DFT results

V3C (P6322), (11-22) surface | r2SCAN | work function 4.14 eV